We ran MS-B86bl on the Pb_Ge defect in monoclinic CdCu2GeSe2Te2 in C2 (1 in 4) (remark: doubtful: it includes the strain energy of another functional's geometry) and found that its energy of substitution is 0.3 eV.
We ran r²SCAN on the Pt_Cu defect in delafossite CuScO2 in R-3m (1 in 7) and found that its energy of substitution is 1.3 eV.
We ran GGA-PBEsol on Pt substituting for Cu in Ti2CuAl3 in P3m1 (1 in 4) and found that its energy of substitution is -1.7 eV.
We ran GGA-PBEsol on W substituting for Ti in Hf2TiInN in P4/mmm (1 in 6) and found that its energy of substitution is 1.7 eV.